Sn2BiAs in R-3m by r2SCAN+rVV10 → partial DOS of Sn 5s states at E_F per eV and Sn atom 0.11, partial DOS of Sn 5p states at E_F per eV and Sn atom 0.29, partial DOS of Bi 6s states at E_F per eV and Bi atom 0.019, partial DOS of Bi 6p states at E_F per eV and Bi atom 0.59, partial DOS of As 4s states at E_F per eV and As atom 0.046, partial DOS of As 4p states at E_F per eV and As atom 0.27
monoclinic ordered PdTe₁.₅Se₀.₅ in C2/m, monoclinic by r2SCAN+rVV10 → partial DOS of Pd 4d states at E_F per eV and Pd atom 0.23, partial DOS of Te 5s states at E_F per eV and Te atom 0.018, partial DOS of Te 5p states at E_F per eV and Te atom 0.43, partial DOS of Se 4p states at E_F per eV and Se atom 0.32
orthorhombic Zn₁₀YCa in Pmmm, orthorhombic by r2SCAN → partial DOS of Ca 3d states at E_F per eV and Ca atom 0.50, partial DOS of Y 4d states at E_F per eV and Y atom 0.90, partial DOS of Zn 3d states at E_F per eV and Zn atom 0.007
tetragonal Fe₄YSb₂ in P4₂/mnm, tetragonal by r2SCAN → partial DOS of Y 4d states at E_F per eV and Y atom 0.48, partial DOS of Fe 3d states at E_F per eV and Fe atom 0.69, partial DOS of Sb 5s states at E_F per eV and Sb atom 0.012, partial DOS of Sb 5p states at E_F per eV and Sb atom 0.16
BaAu2Ge2 in I4/mmm by r2SCAN → partial DOS of Ba 5d states at E_F per eV and Ba atom 0.49, partial DOS of Au 5d states at E_F per eV and Au atom 0.13, partial DOS of Ge 4s states at E_F per eV and Ge atom 0.081, partial DOS of Ge 4p states at E_F per eV and Ge atom 0.54
monoclinic PdNi₅Ti₆ in C2/m, monoclinic by r2SCAN → partial DOS of Ti 3d states at E_F per eV and Ti atom 0.84, partial DOS of Ni 3d states at E_F per eV and Ni atom 0.42, partial DOS of Pd 4d states at E_F per eV and Pd atom 0.22
tetragonal Mn₅VNb₂B₂ in P4/mbm, tetragonal by r2SCAN → partial DOS of Nb 4d states at E_F per eV and Nb atom 0.52, partial DOS of V 3d states at E_F per eV and V atom 0.45, partial DOS of Mn 3d states at E_F per eV and Mn atom 0.58, partial DOS of B 2p states at E_F per eV and B atom 0.12
rhombohedral Rh₃La₂Ca₂ in R3̄m, rhombohedral by r2SCAN → partial DOS of Ca 3d states at E_F per eV and Ca atom 0.32, partial DOS of La 5d states at E_F per eV and La atom 0.47, partial DOS of La 4f states at E_F per eV and La atom 0.042, partial DOS of Rh 4d states at E_F per eV and Rh atom 0.22
tetragonal Al₂Pd₅U in I4/mmm, tetragonal by r2SCAN → partial DOS of U 6d states at E_F per eV and U atom 0.25, partial DOS of U 5f states at E_F per eV and U atom 2.92, partial DOS of Pd 4d states at E_F per eV and Pd atom 0.19, partial DOS of Al 3p states at E_F per eV and Al atom 0.25
hexagonal Al₂La₆Ge in P6̄2m, hexagonal by r2SCAN → partial DOS of La 5d states at E_F per eV and La atom 0.74, partial DOS of La 4f states at E_F per eV and La atom 0.073, partial DOS of Al 3p states at E_F per eV and Al atom 0.33, partial DOS of Ge 4s states at E_F per eV and Ge atom 0.027, partial DOS of Ge 4p states at E_F per eV and Ge atom 0.18
hexagonal TiZrCSb in P6̄m2, hexagonal by r2SCAN → partial DOS of Zr 4d states at E_F per eV and Zr atom 0.58, partial DOS of Ti 3d states at E_F per eV and Ti atom 0.97, partial DOS of C 2p states at E_F per eV and C atom 0.089, partial DOS of Sb 5s states at E_F per eV and Sb atom 0.024, partial DOS of Sb 5p states at E_F per eV and Sb atom 0.54
Mn3C in P6322 by r2SCAN → partial DOS of Mn 3d states at E_F per eV and Mn atom 0.80, partial DOS of C 2p states at E_F per eV and C atom 0.13
tetragonal Ru₅Zr₄Y in P4/mmm, tetragonal by r2SCAN → partial DOS of Y 4d states at E_F per eV and Y atom 0.22, partial DOS of Zr 4d states at E_F per eV and Zr atom 0.18, partial DOS of Ru 4d states at E_F per eV and Ru atom 0.20
hexagonal Al₃Ga₂Ba₃ in P6₃/mmc, hexagonal by r2SCAN → partial DOS of Ba 5d states at E_F per eV and Ba atom 0.43, partial DOS of Ga 4s states at E_F per eV and Ga atom 0.022, partial DOS of Ga 4p states at E_F per eV and Ga atom 0.47, partial DOS of Al 3p states at E_F per eV and Al atom 0.30
orthorhombic Pt₂RuMg₈ in Immm, orthorhombic by r2SCAN → partial DOS of Ru 4d states at E_F per eV and Ru atom 0.85, partial DOS of Pt 5d states at E_F per eV and Pt atom 0.14
cubic Fe₄MnHf in F4̄3m, cubic by r2SCAN → partial DOS of Hf 5d states at E_F per eV and Hf atom 0.39, partial DOS of Mn 3d states at E_F per eV and Mn atom 0.47, partial DOS of Fe 3d states at E_F per eV and Fe atom 0.56
tetragonal CaBaF in P4/nmm, tetragonal by r2SCAN+rVV10 → partial DOS of Ba 5d states at E_F per eV and Ba atom 0.52, partial DOS of Ca 3d states at E_F per eV and Ca atom 0.15, partial DOS of F 2p states at E_F per eV and F atom 0.006
YRuIn5 in P4/mmm by r2SCAN → partial DOS of Y 4d states at E_F per eV and Y atom 0.45, partial DOS of Ru 4d states at E_F per eV and Ru atom 0.83, partial DOS of In 5s states at E_F per eV and In atom 0.031, partial DOS of In 5p states at E_F per eV and In atom 0.23
tetragonal In₃MoHf₄ in P4/mmm, tetragonal by r2SCAN → partial DOS of Hf 5d states at E_F per eV and Hf atom 0.90, partial DOS of Mo 4d states at E_F per eV and Mo atom 0.60, partial DOS of In 5s states at E_F per eV and In atom 0.042, partial DOS of In 5p states at E_F per eV and In atom 0.25
monoclinic Cu₂MgSr₈ in C2/m, monoclinic by r2SCAN → partial DOS of Sr 4d states at E_F per eV and Sr atom 0.88, partial DOS of Cu 3d states at E_F per eV and Cu atom 0.051
monoclinic Ga₃Nb₂Ge in C2/m, monoclinic by r2SCAN → partial DOS of Nb 4d states at E_F per eV and Nb atom 0.71, partial DOS of Ga 4s states at E_F per eV and Ga atom 0.033, partial DOS of Ga 4p states at E_F per eV and Ga atom 0.23, partial DOS of Ge 4s states at E_F per eV and Ge atom 0.032, partial DOS of Ge 4p states at E_F per eV and Ge atom 0.13
Y5Sb4Se in I4/mmm by r2SCAN+rVV10 → partial DOS of Y 4d states at E_F per eV and Y atom 0.35, partial DOS of Sb 5s states at E_F per eV and Sb atom 0.002, partial DOS of Sb 5p states at E_F per eV and Sb atom 0.076, partial DOS of Se 4p states at E_F per eV and Se atom 0.044
tetragonal Pt₄Pd₃V in I4/mmm, tetragonal by r2SCAN → partial DOS of V 3d states at E_F per eV and V atom 1.45, partial DOS of Pd 4d states at E_F per eV and Pd atom 1.23, partial DOS of Pt 5d states at E_F per eV and Pt atom 1.04
rhombohedral ZnPt₂RhSc₄ in R3̄m, rhombohedral by r2SCAN → partial DOS of Sc 3d states at E_F per eV and Sc atom 0.44, partial DOS of Rh 4d states at E_F per eV and Rh atom 0.38, partial DOS of Pt 5d states at E_F per eV and Pt atom 0.24, partial DOS of Zn 3d states at E_F per eV and Zn atom 0.007